Crystal  System  Functional  Remark  Result
low-density amorphous structure of InGaZnO4 at 5.24 grams per cubic centimetre  O atom (bonded to 3 In and 1 Ga; 2.62 Å from the defect) at an O vacancy holding one H (charge +1; as H on metal; the missing O was bonded to 2 In and 1 Ga; nearest metals Ga at 1.8 Å, In at 2.3 Å, In at 2.4 Å, Ga at 3.3 Å and In at 3.4 Å)  HSE06 on r²SCAN geometries  such values missed their lab check; a learned potential made the glass  ¹⁷O quadrupole coupling C_Q (eQV_zz/h) -1.80 MHz
gaseous NbEtCl3  name: trichloro(ethyl)niobium  ωB97M-V//ωB97X-D3(BJ)  not checked against measurements  adiabatic ionisation energy 7.34 eV
amorphous Al2O3 with 7.2 × 10¹⁴ F atoms/cm²  reaction MoF6 → MoF5* + F*, 1.11 nm² cell  r²SCAN+rVV10  this method missed its lab check on barriers; one patch of a glass that a learned potential made; the slab has a lower form  transition-state energy referenced to the reactants at infinite separation -2.06 eV
gas-phase dissociative ionization e⁻ + GeH2(thf) → GeH(thf) + H⁺ + 2 e⁻  thf: tetrahydrofuran  CCSD(T)//ωB97X-D3(BJ)  not checked against measurements  thermochemical threshold Eth(0 K) 16.63 eV
gaseous FeH2  name: iron dihydride  r²SCAN-D4//ωB97X-D3(BJ)  not checked against measurements  ionization energy without geometry relaxation 9.69 eV; adiabatic ionization potential with rearrangement of the cation 7.80 eV; EA (vertical) 1.27 eV; adiabatic EA 1.26 eV; anion VDE 1.28 eV
Ru(0001)-p(2×2)-O (θ = 1/4, hcp sites)  Al atom (in C2H6Al; bonded to 2 C, and to O and 2 Ru of the surface) of reacted AlMe3 (split into C2H6Al (on O and Ru) and CH3 (on Ru)), coverage 0.99 per nm²  r²SCAN ΔSCF on r²SCAN+rVV10 geometries  its lab check passed, but had no case like this; its calibration, in a metal, may not carry over; other products may be lower  Al 2p3/2 core-electron binding energy (CEBE) from EF on a scale anchored to one measured line 72.85 eV
benzaldehyde adsorbed on amorphous SiO2 with 4.1 Si-CH3 per nm²  coverage 0.69 per nm², reacted: C8H9O (with CH3 from the surface, on Si)  r²SCAN+rVV10  not checked against measurements; one small patch, and a learned potential made the glass; other products may be lower  energy of reactive adsorption from the gas phase, negative for exothermic adsorption -1.89 eV
amorphous TiO2 with 4.1 OH per 100 Å² of surface  reaction Ru(PhEt)(Et-chd) → Ru(PhEt)* + Et-chd (Ru(PhEt)(Et-chd) = (1-ethyl-1,4-cyclohexadiene)(ethylbenzene)ruthenium), 1.46 nm² cell  optB88-vdW//r²SCAN+rVV10  r2SCAN+rVV10 missed its lab check on barriers; a higher saddle may lie on the way; a lower path may exist; its electronic state is in doubt; may be too low, as electrons probably enter the slab's coarsely sampled conduction band; one patch of a glass that a learned potential made  transition-state energy referenced to the reactants at infinite separation -0.47 eV
amorphous Ta2O5 with 4.7 OH per 100 Å² of surface  reaction [C5H13O2Si]* + Ru(tmm)(CO)3 → [C5H13O2Si]Ru(tmm)(CO)2* + CO (Ru(tmm)(CO)3 = tricarbonyl(trimethylenemethane)ruthenium) at a full inhibitor layer of trimethoxy(propyl)silane (bound by Si(nPr)(OMe)3 + H* → SiC5H13O2* + CH4O; 1.6 per nm²), less one molecule per cell,, 1.27 nm² cell  ωB97M-V//r²SCAN+rVV10  not checked against measurements; one patch of a glass that a learned potential made; the slab has a lower form  adsorbed-product state energy with respect to the isolated reactants 0.41 eV; reaction energy between isolated reactants and isolated products 0.73 eV
stack of monoclinic HfO2(010) between Pt(111) electrodes  interface 1  DFT (r2SCAN)  one small model of the interface; the same calculation in HSE06 failed its lab check  conduction band offset between the metal Fermi level and the oxide, E_CBM − EF 2.26 eV
isolated Pt atom on substrate-free 1H-MoS2 single layer with a same-side S vacancy pair on nearest-neighbour sites of the upper face  -  RPBE on r²SCAN+rVV10 geometries  not checked against measurements  through-sheet diffusion barrier from above, starting at the landing site 4.47 eV; Eb(bottom→top) through the sheet, referenced to the landing site 2.01 eV
amorphous In-Ga oxide (In:Ga = 1:1)  O atom (neighbours Ga at 1.89 Å (which has 5 O), In at 2.13 Å (5 O), In at 2.14 Å (6 O)), defect-free, quenched sample 4, 1 eV broadening, energy scale calibrated to ZnO's measured peak  r²SCAN with a full core hole  not checked against measurements; a learned potential made the glass  oxygen K-edge photoabsorption cross section at peak 1 of 3 1.01 Mb; oxygen K-edge photoabsorption cross section at peak 2 of 3 0.73 Mb; O K-edge XANES peak cross-section (peak 3 of 3) 0.59 Mb